Calculated properties

We ran r²SCAN on MgPd<sub>2</sub>Al in P4/mmm, #123 and found that its elastic constant (C11) is 163 GPa, its elastic constant (C12) is 113 GPa, its elastic constant (C13) is 112 GPa, its elastic constant (C33) is 138 GPa, its elastic constant (C44) is 76.4 GPa and its elastic constant (C66) is 68.2 GPa.
When CaAuGaAl in Cmc2<sub>1</sub>, #36 is calculated with r²SCAN, the elastic constant (C11) is 150 GPa, the elastic constant (C12) is 51.0 GPa, the elastic constant (C13) is 68.6 GPa, the elastic constant (C22) is 136 GPa, the elastic constant (C23) is 32.1 GPa and the elastic constant (C33) is 119 GPa.
When Sr<sub>2</sub>AgSn<sub>2</sub> in C2/m, #12 is calculated with r²SCAN, the elastic constant (C44) is 30.9 GPa, the elastic constant (C55) is 26.6 GPa, the elastic constant (C66) is 26.2 GPa, the elastic constant (C15) is 5.3 GPa, the elastic constant (C25) is 3.3 GPa and the elastic constant (C35) is 4.0 GPa.
When AuNb<sub>2</sub>S<sub>6</sub> in C2/m, #12 is calculated with r2SCAN+rVV10, the elastic constant (C46) is -2.4 GPa.
When ZrV<sub>4</sub>Ru<sub>5</sub> in P4/mmm, #123 is calculated with r²SCAN, the elastic constant (C11) is 385 GPa, the elastic constant (C12) is 156 GPa, the elastic constant (C13) is 164 GPa, the elastic constant (C33) is 346 GPa, the elastic constant (C44) is 77.8 GPa and the elastic constant (C66) is 87.1 GPa.
We ran r²SCAN on La2Ru2B2C in C2/m and found that its elastic constant (C46) is -1.1 GPa.
We ran r2SCAN+U on Mn<sub>3</sub>Ti<sub>3</sub>Sn<sub>2</sub>O<sub>16</sub> in Cm, #8 and found that its elastic constant (C11) is 269 GPa, its elastic constant (C12) is 88.9 GPa, its elastic constant (C13) is 84.3 GPa, its elastic constant (C22) is 284 GPa, its elastic constant (C23) is 82.0 GPa and its elastic constant (C33) is 194 GPa.
When Ca<sub>3</sub>P<sub>3</sub>N<sub>7</sub> in P2/c, #13 is calculated with r²SCAN, the elastic constant (C11) is 276 GPa, the elastic constant (C12) is 85.5 GPa, the elastic constant (C13) is 89.9 GPa, the elastic constant (C22) is 159 GPa, the elastic constant (C23) is 44.7 GPa and the elastic constant (C33) is 161 GPa.
When Zr<sub>2</sub>AgAl<sub>3</sub> in R-3m, #166 is calculated with r²SCAN, the elastic constant (C11) is 226 GPa, the elastic constant (C12) is 60.2 GPa, the elastic constant (C13) is 69.8 GPa, the elastic constant (C33) is 242 GPa, the elastic constant (C44) is 72.4 GPa and the elastic constant (C14) is -7.3 GPa.
We ran r2SCAN+rVV10 on C4H6N6O3 in C2/c and found that its elastic constant (C46) is 0.2 GPa.
When Sc<sub>4</sub>CoAu in C2/c, #15 is calculated with r²SCAN, the elastic constant (C11) is 124 GPa, the elastic constant (C12) is 63.7 GPa, the elastic constant (C13) is 63.0 GPa, the elastic constant (C22) is 121 GPa, the elastic constant (C23) is 49.4 GPa and the elastic constant (C33) is 112 GPa.
We ran r²SCAN on BaBi<sub>6</sub>O<sub>4</sub>(AsO<sub>4</sub>)<sub>4</sub> in P-1, #2 and found that its elastic constant (C44) is 39.0 GPa, its elastic constant (C55) is 36.3 GPa, its elastic constant (C66) is 23.2 GPa, its elastic constant (C14) is 4.0 GPa, its elastic constant (C15) is -21.3 GPa and its elastic constant (C16) is -0.4 GPa.
When BiRe2O6 in C2/c is calculated with r²SCAN, the elastic constant (C44) is 189 GPa, the elastic constant (C55) is 81.1 GPa, the elastic constant (C66) is 80.9 GPa, the elastic constant (C15) is -35.7 GPa, the elastic constant (C25) is -13.7 GPa and the elastic constant (C35) is -44.7 GPa.
We ran r²SCAN on CsPrP4O12 in P21 and found that its elastic constant (C11) is 95.5 GPa, its elastic constant (C12) is 33.5 GPa, its elastic constant (C13) is 26.4 GPa, its elastic constant (C22) is 87.4 GPa, its elastic constant (C23) is 32.2 GPa and its elastic constant (C33) is 75.9 GPa.
When C<sub>16</sub>H<sub>10</sub>S<sub>2</sub> in P-1, #2 is calculated with r2SCAN+rVV10, the elastic constant (C11) is 17.4 GPa, the elastic constant (C12) is 8.1 GPa, the elastic constant (C13) is 9.5 GPa, the elastic constant (C22) is 13.6 GPa, the elastic constant (C23) is 7.4 GPa and the elastic constant (C33) is 19.0 GPa.
We ran r²SCAN on V<sub>2</sub>AuSn in I4/mmm, #139 and found that its elastic constant (C11) is 157 GPa, its elastic constant (C12) is 123 GPa, its elastic constant (C13) is 90.2 GPa, its elastic constant (C33) is 218 GPa, its elastic constant (C44) is 93.9 GPa and its elastic constant (C66) is 80.2 GPa.
When Er2Co(SO4)2(TeO3)2 in P-1 is calculated with r2SCAN+U, the elastic constant (C44) is 42.0 GPa, the elastic constant (C55) is 42.8 GPa, the elastic constant (C66) is 27.1 GPa, the elastic constant (C14) is 4.7 GPa, the elastic constant (C15) is -12.9 GPa and the elastic constant (C16) is 17.9 GPa.
We ran r²SCAN on W<sub>2</sub>B in I4/mcm, #140 and found that its elastic constant (C11) is 579 GPa, its elastic constant (C12) is 219 GPa, its elastic constant (C13) is 247 GPa, its elastic constant (C33) is 555 GPa, its elastic constant (C44) is 160 GPa and its elastic constant (C66) is 191 GPa.
When YMg<sub>5</sub>Rh in Cmcm, #63 is calculated with r²SCAN, the elastic constant (C44) is 27.7 GPa, the elastic constant (C55) is 55.4 GPa and the elastic constant (C66) is 35.4 GPa.
When ZnAl2Te2Se2 in C2 is calculated with r2SCAN+rVV10, the elastic constant (C44) is 34.7 GPa, the elastic constant (C55) is 16.2 GPa, the elastic constant (C66) is 33.2 GPa, the elastic constant (C15) is -2.0 GPa, the elastic constant (C25) is -0.4 GPa and the elastic constant (C35) is -0.3 GPa.
We ran r²SCAN on beta-CaP<sub>2</sub>O<sub>6</sub> and found that its elastic constant (C46) is -0.9 GPa.
When MgPdGa<sub>5</sub> in P4/mmm, #123 is calculated with r²SCAN, the elastic constant (C11) is 114 GPa, the elastic constant (C12) is 43.4 GPa, the elastic constant (C13) is 73.7 GPa, the elastic constant (C33) is 85.7 GPa, the elastic constant (C44) is 21.4 GPa and the elastic constant (C66) is 8.2 GPa.
When Ag<sub>4</sub>Zn in Immm, #71 is calculated with r²SCAN, the elastic constant (C44) is 40.8 GPa, the elastic constant (C55) is 14.2 GPa and the elastic constant (C66) is 48.9 GPa.
When CeTi<sub>2</sub>O<sub>6</sub> in C2/c, #15 is calculated with r²SCAN, the elastic constant (C11) is 210 GPa, the elastic constant (C12) is 73.6 GPa, the elastic constant (C13) is 134 GPa, the elastic constant (C22) is 225 GPa, the elastic constant (C23) is 145 GPa and the elastic constant (C33) is 282 GPa.
We ran r²SCAN on LiSrP3O9 in P-1 and found that its elastic constant (C45) is 4.1 GPa, its elastic constant (C46) is 0.0 GPa and its elastic constant (C56) is 8.1 GPa.
We ran r²SCAN on CuIrF<sub>6</sub> in C2/c, #15 and found that its elastic constant (C46) is 6.1 GPa.
We ran r²SCAN on Y<sub>4</sub>Mg<sub>3</sub>Ag<sub>10</sub> in Cmce, #64 and found that its elastic constant (C11) is 103 GPa, its elastic constant (C12) is 62.0 GPa, its elastic constant (C13) is 64.1 GPa, its elastic constant (C22) is 115 GPa, its elastic constant (C23) is 58.8 GPa and its elastic constant (C33) is 114 GPa.
When Ge<sub>7</sub>Si<sub>9</sub> in P1, #1 is calculated with r²SCAN, the elastic constant (C11) is 179 GPa, the elastic constant (C12) is 34.9 GPa, the elastic constant (C13) is 44.4 GPa, the elastic constant (C22) is 188 GPa, the elastic constant (C23) is 34.9 GPa and the elastic constant (C33) is 179 GPa.
We ran r²SCAN on YZnGa<sub>3</sub> in C2, #5 (remark: elastically unstable) and found that its elastic constant (C11) is 129 GPa, its elastic constant (C12) is 45.0 GPa, its elastic constant (C13) is 62.3 GPa, its elastic constant (C22) is 130 GPa, its elastic constant (C23) is 64.4 GPa and its elastic constant (C33) is 139 GPa.
We ran r2SCAN+rVV10 on Sc<sub>3</sub>Te<sub>4</sub> in R3m, #160 and found that its elastic constant (C11) is 79.9 GPa, its elastic constant (C12) is 21.9 GPa, its elastic constant (C13) is 17.1 GPa, its elastic constant (C33) is 48.1 GPa, its elastic constant (C44) is 10.2 GPa and its elastic constant (C14) is -0.1 GPa.
We ran r²SCAN on Er4Ni2InGe4 in C2/m and found that its elastic constant (C11) is 181 GPa, its elastic constant (C12) is 70.4 GPa, its elastic constant (C13) is 41.6 GPa, its elastic constant (C22) is 180 GPa, its elastic constant (C23) is 64.0 GPa and its elastic constant (C33) is 189 GPa.
When Ba<sub>2</sub>PdS<sub>3</sub> in Immm, #71 is calculated with r2SCAN+rVV10, the elastic constant (C44) is 20.9 GPa, the elastic constant (C55) is 18.3 GPa and the elastic constant (C66) is 32.9 GPa.